Computed values

AlN(11$\bar{2}$0) (clean surface), reaction C3H8(g) → CH(CH3)2* + H* (dissociative adsorption; CH(CH3)2 goes to the Al atom and H to the N atom) at two bonded surface atoms (bare Al and bare N), cell area 1.07 nm² by r2SCAN+rVV10 -> TS bond length of the new C-Al bond 2.16 angstrom, TS bond length of the new H-N bond 1.32 angstrom, saddle-point distance R(C···H) of the bond broken in the reaction 1.49 angstrom, lower bound on the imaginary frequency of the transition state 1445 1/cm